Calculated properties

Calculations on holes in orthorhombic ScRhSi2 in Pnma with HSE06 with spin–orbit coupling yield a 600 K Seebeck coefficient when doped to 1e+18 carriers per cubic centimeter of 4 uV/K, a 600 K Seebeck coefficient when doped to 1e+19 carriers per cubic centimeter of 4 uV/K, a 600 K Seebeck coefficient when doped to 1e+20 carriers per cubic centimeter of 4 uV/K and a 600 K Seebeck coefficient when doped to 1e+21 carriers per cubic centimeter of 6 uV/K.
With HSE06 with spin–orbit coupling, we obtain for holes in SrO2 in C2/c a 600 K Seebeck coefficient when doped to 1e+18 carriers per cubic centimeter of 861 uV/K, a 600 K Seebeck coefficient when doped to 1e+19 carriers per cubic centimeter of 663 uV/K, a 600 K Seebeck coefficient when doped to 1e+20 carriers per cubic centimeter of 465 uV/K and a 600 K Seebeck coefficient when doped to 1e+21 carriers per cubic centimeter of 270 uV/K.
With r2SCAN with spin–orbit coupling, we obtain for electrons in Ba2YScS5 in Cmc21 a 600 K Seebeck coefficient when doped to 1e+21 carriers per cubic centimeter of -55 uV/K.
With HSE06 with spin–orbit coupling, we obtain for holes in orthorhombic Mg2PdO4 in Cmmm a 600 K Seebeck coefficient when doped to 1e+18 carriers per cubic centimeter of 721 uV/K, a 600 K Seebeck coefficient when doped to 1e+19 carriers per cubic centimeter of 523 uV/K, a 600 K Seebeck coefficient when doped to 1e+20 carriers per cubic centimeter of 330 uV/K and a 600 K Seebeck coefficient when doped to 1e+21 carriers per cubic centimeter of 176 uV/K.